Q: What does r2SCAN give for the (103) surface of EuRu2Ge2 in I4/mmm (Ru-terminated, with Ge beneath)?
A: The surface relaxation Δz of the outer Ru atoms (relative to the slab center, outward positive) is -0.16 Å.

Task: estimate the r2SCAN result for the (103) surface of Sr3Sc2O6 in I4/mmm (Sr-terminated, with 2 O beneath).
Answer: surface relaxation Δz of the outer Sr atoms (relative to the slab center, outward positive) -0.30 Å

Q: What does r2SCAN give for the (0001) surface of MgIn2N2 in R-3m (ending in In over N)?
A: The surface relaxation Δz of the outer In atoms (relative to the slab center, outward positive) is 0.02 Å.

Q: What does r2SCAN give for the (111) surface of B2 nickel monosilicide (terminated by half a plane of Si, with Ni beneath)?
A: The surface relaxation Δz of the outer Si atoms (relative to the slab center, outward positive) is -0.09 Å.

Q: What does r2SCAN give for the (101) surface of CaRu2Ge2 in I4/mmm (Ge-terminated, with Ru beneath)?
A: The surface relaxation Δz of the outer Ge atoms (relative to the slab center, outward positive) is 0.03 Å.

Task: estimate the r2SCAN result for the (011) surface of Fe3O4 in Imma (ending in half a plane of Fe over Fe and 4 O).
Answer: surface relaxation Δz of the outer Fe atoms (relative to the slab center, outward positive) -0.31 Å

Task: estimate the r2SCAN result for the (111) surface of ZnIr2S4 in Fd-3m (terminated by half a plane of Ir, with Zn beneath).
Answer: surface relaxation Δz of the outer Ir atoms (relative to the slab center, outward positive) -0.19 Å

Task: estimate the r2SCAN result for the (10-2) surface of Sr2RhF7 in P2_1/c (F-terminated, with 2 F, F and F beneath).
Answer: surface relaxation Δz of the outer F atoms (relative to the slab center, outward positive) -0.15 Å

Q: What does r²SCAN+rVV10 give for the (100) surface of C14H9CuNO5 in P2_1 (terminated by H (out of C3H3), with H (out of CH), 2 C (out of C3H2), H, CH2 (out of C3H2), N, C, C (out of CH), C3H2 (out of C3H3) and C beneath)?
A: The surface relaxation Δz of the outer H atoms (relative to the slab center, outward positive) is 0.19 Å.

Task: estimate the r²SCAN+rVV10 result for the (001) surface of In2AsP in I-42d (terminated by half a plane of In, with AsP beneath).
Answer: surface relaxation Δz of the outer In atoms (relative to the slab center, outward positive) -1.16 Å

Q: What does r2SCAN give for the (10-14) surface of Hf2GaC in R-3m (Hf-terminated, with GaC beneath)?
A: The surface relaxation Δz of the outer Hf atoms (relative to the slab center, outward positive) is -0.07 Å.

Task: estimate the r²SCAN+U result for the (101) surface of MnV2O4 in I4_1/a (terminated by half a plane of V, with Mn beneath).
Answer: surface relaxation Δz of the outer V atoms (relative to the slab center, outward positive) -0.08 Å

Task: estimate the r²SCAN+rVV10 result for the (110) surface of Te2SeO7 in Pmn2_1 (O-terminated, with O and O beneath).
Answer: surface relaxation Δz of the outer O atoms (relative to the slab center, outward positive) 0.03 Å

Task: estimate the r2SCAN result for the (100) surface of ZrRh in Pnma (Rh-terminated, with Zr beneath).
Answer: surface relaxation Δz of the outer Rh atoms (relative to the slab center, outward positive) -0.28 Å

Task: estimate the r2SCAN result for the (010) surface of Ca2HfS4 in Cmmm (terminated by half a plane of HfS2, with S beneath).
Answer: surface relaxation Δz of the outer Hf atoms (relative to the slab center, outward positive) -0.32 Å and surface relaxation Δz of the outer S atoms (relative to the slab center, outward positive) -0.01 Å

Task: estimate the r2SCAN result for the (0001) surface of BaPtTeO6 in P312 (ending in half a plane of Ba over 3 O).
Answer: surface relaxation Δz of the outer Ba atoms (relative to the slab center, outward positive) -0.43 Å

Q: What does r²SCAN+rVV10 give for the (10-12) surface of Ni2RhTe6 in P-31m (terminated by half a plane of Te, with half a plane of Te, Ni, half a plane of Te and Rh beneath)?
A: The surface relaxation Δz of the outer Te atoms (relative to the slab center, outward positive) is -0.35 Å.

Q: What does r2SCAN give for the (110) surface of B20 cobalt monosilicide in P2_13 (Si-terminated, with CoSi beneath)?
A: The surface relaxation Δz of the outer Si atoms (relative to the slab center, outward positive) is -0.05 Å.

Task: estimate the r²SCAN+rVV10 result for the (11-1) surface of Rb3BP2 in C2/c (Rb-terminated, with P beneath).
Answer: surface relaxation Δz of the outer Rb atoms (relative to the slab center, outward positive) -0.27 Å

Q: What does r²SCAN+U+rVV10 give for the (001) surface of C4H20MnN4O18V6 in P-1 (terminated by O (out of V2OH), with V, half a plane of O, O, OH, OH2, CH, V2H (out of V2OH) and CNH beneath)?
A: The surface relaxation Δz of the outer O atoms (relative to the slab center, outward positive) is -0.09 Å.

Q: What does r²SCAN+rVV10 give for the (10-10) surface of CaCuBi in P6_3/mmc (terminated by Cu (out of CuBi), with Bi (out of CuBi) and 2 Ca beneath)?
A: The surface relaxation Δz of the outer Cu atoms (relative to the slab center, outward positive) is -0.35 Å.

Q: What does r2SCAN give for the (101) surface of dicobalt carbide in Pnnm (Co-terminated, with C beneath)?
A: The surface relaxation Δz of the outer Co atoms (relative to the slab center, outward positive) is -0.26 Å.

Q: What does r2SCAN give for the (20-1) surface of Mg5Zn2 in C2/c (MgZn-terminated, with Mg beneath)?
A: The surface relaxation Δz of the outer Zn atoms (relative to the slab center, outward positive) is -0.05 Å and the surface relaxation Δz of the outer Mg atoms (relative to the slab center, outward positive) is -0.12 Å.

Q: What does r2SCAN give for the (101) surface of BaAu2Al in Pnma (ending in Ba over Au)?
A: The surface relaxation Δz of the outer Ba atoms (relative to the slab center, outward positive) is -0.20 Å.

Q: What does r2SCAN give for the (010) surface of SrMg2MnN4 in Pmn2_1 (Mg2N2-terminated, with N beneath)?
A: The surface relaxation Δz of the outer Mg atoms (relative to the slab center, outward positive) is -0.36 Å.

Task: estimate the r2SCAN result for the (010) surface of Ru2Ge3 in Pbcn (ending in 2 Ge over 2 Ru).
Answer: surface relaxation Δz of the outer Ge atoms (relative to the slab center, outward positive) -0.58 Å

Task: estimate the r2SCAN result for the (100) surface of yttrium oxyfluoride in Pnma (F-terminated, with Y beneath).
Answer: surface relaxation Δz of the outer F atoms (relative to the slab center, outward positive) -0.06 Å

Task: estimate the r2SCAN result for the (010) surface of ZnGaON in Pmc2_1 (O-terminated, with Ga beneath).
Answer: surface relaxation Δz of the outer O atoms (relative to the slab center, outward positive) -0.09 Å

Task: estimate the r2SCAN result for the (001) surface of SrMgPt in Pnma (ending in Sr over Pt).
Answer: surface relaxation Δz of the outer Sr atoms (relative to the slab center, outward positive) 0.07 Å

Task: estimate the r2SCAN result for the (10-11) surface of Ho(OH)3 in P63/m (ending in half a plane of H over O, half a plane of H and O).
Answer: surface relaxation Δz of the outer H atoms (relative to the slab center, outward positive) 0.37 Å

Task: estimate the r2SCAN result for the (0001) surface of MnAl2Si in P63/mmc (ending in Al over MnSi).
Answer: surface relaxation Δz of the outer Al atoms (relative to the slab center, outward positive) -0.10 Å

Q: What does r2SCAN give for the (10-11) surface of Co2Sn3Te3 in R-3 (ending in half a plane of Sn2Te2 over SnTe2)?
A: The surface relaxation Δz of the outer Te atoms (relative to the slab center, outward positive) is 0.15 Å and the surface relaxation Δz of the outer Sn atoms (relative to the slab center, outward positive) is 0.08 Å.